Simulation summary

[DFT (PBEsol)] orthorhombic ordered In₀.₁₂₅Al₀.₈₇₅As [Pmm2, no. 25]: volume = 23.5 A^3/atom
[r2SCAN meta-GGA] orthorhombic Cd₂SnZnO₄ [Imm2, no. 44]: cell parameter a = 5.702 Å, lattice constant b = 5.860 Å, c-axis lattice parameter = 7.920 Å, ρ = 5.934 g cm⁻³, average nearest-neighbor distance ⟨d_NN⟩ = 2.089 Å
[r2SCAN meta-GGA] rhombohedral GeMoF₆ [R3̄, no. 148]: density of states within about 0.2 eV of the Fermi energy = 0.867 states/eV per atom, DOS spin polarization near E_F = 100 %, largest local spin magnetic moment μ_spin = 1.770 μB
[HSE06 hybrid DFT] monoclinic Cu₅Au₅Sn₂ [P2, no. 3], under an applied pressure of 5 GPa: density of states within about 0.4 eV of the Fermi energy = 0.227 states/eV per atom
[HSE06 hybrid DFT] monoclinic CaOF [C2/m, no. 12], ε_biax = +3.6% in the (001) plane, all other strains zero: average nearest-neighbor distance ⟨d_NN⟩ = 2.085 Å, minimum distance from Ca to its nearest neighbors = 2.367 Å, longest Ca–neighbour distance in the first coordination sphere = 2.514 Å
[r2SCAN meta-GGA] trigonal AgCu₄S₄ [P3̄m1, no. 164]: E_f = -0.26 eV atom⁻¹
[HSE06+D3] triclinic C₁₁H₁₃ClN₂O [P1̄, no. 2]: theoretical band-gap energy = 4.17 eV
[PET-MAD-S 1.6 (machine-learned potential)] La4ZnAg2In [R-3m]: compression modulus = 50 GPa
[r2SCAN meta-GGA] cubic Cs₂RbRhO₆ [Fm3̄m, no. 225]: volume = 19.2 A^3/atom
[DFT (PBEsol)] orthorhombic Fe₃CoPtNi₇ [Pmmm, no. 47], +1% (001) biaxial strain: density of states within about 0.4 eV of the Fermi energy = 0.854 states/eV per atom, DOS spin polarization near E_F = -55.49 %, largest local spin magnetic moment μ_spin = 2.899 μB, energy relative to the unstrained structure = 1.860 meV/atom, average in-plane normal stress (+ tensile, − compressive) = 2.635 GPa
[EAM (force field)] orthorhombic Pt₂Cu₇ [Immm, no. 71] (remark: without LO-TO splitting): ω_max(Γ) = 262 1/cm
[DFT (PBEsol)] orthorhombic SrSn₃Ti₄O₁₂ [Amm2, no. 38], under an applied pressure of 4 GPa: volume = 12.0 A^3/atom